DFT-PBEsol gives rock-salt strontium monotelluride (space group No. 225) an electron effective mass m* of 0.33 mₑ. Experimentally, unstrained C (diamond, Fd-3m) has an electron mass of 0.386 m_e (single crystal, conductivity, time-resolved cyclotron resonance). DFT-PBEsol gives diamond (carbon) ((001) biaxial strain, ε∥ = +1.6%, ε⊥ = 0) an electron effective mass m* of 0.40 mₑ. non-SCC DFTB (tight binding) predicts that BN (space group F-43m) (+1% biaxial strain in the (111) plane, other dimensions held) has an electron effective mass m* of 0.54 mₑ. Measurements on SiC (zincblende, F-43m) at ambient pressure find an electron mass of 0.31 m_e. DFT (LDA) predicts that 3C-carborundum (6 GPa) has an electron effective mass m* of 0.29 mₑ. DFT-PBEsol predicts that LiAgIn₂Te₄ (space group No. 82) has an electron effective mass m* of 0.10 mₑ. DFT-PBE gives ScGaN2 (space group R3m) an electron effective mass m* of 0.22 mₑ. As measured, unstrained GaP (F-43m) has an electron mass of 0.254 m_e. DFT-PBEsol predicts that gallium monophosphide (GaP) (under biaxial strain of -1.5% in the (001) plane) has an electron effective mass m* of 0.31 mₑ. LAK gives KYTe₂ (space group No. 166) an electron effective mass m* of 0.53 mₑ. DFT-PBE gives ordered In₀.₅Sc₀.₅N (space group No. 115) an electron effective mass m* of 0.27 mₑ. DFT-PBEsol gives magnesium monoxide (MgO) ((111) biaxial strain, ε∥ = -3.6%, ε⊥ = 0) an electron effective mass m* of 0.37 mₑ. r2SCAN+rVV10 gives LiBGeO₄ (space group No. 82) an electron effective mass m* of 0.58 mₑ. As measured, unstrained CaO (phase not stated) has an electron mass of 0.68 m_e (700 to 800 K, polaron, Hall mobility). rev-vdW-DF2 predicts that burnt lime (CaO) (+1.6% uniaxial deformation along [111]) has an electron effective mass m* of 0.56 mₑ. DFT-PBEsol predicts that rutile germanium(IV) oxide (space group No. 136) (6 GPa) has an electron effective mass m* of 0.25 mₑ. DFT (LDA) gives sodium indate (NaInO₂) (space group No. 166) an electron effective mass m* of 0.28 mₑ. PBE+D3 gives CdZnTe2 (space group R3m) an electron effective mass m* of 0.08 mₑ. r2SCAN+D3(BJ) predicts that rock-salt caesium hydride has an electron effective mass m* of 0.46 mₑ.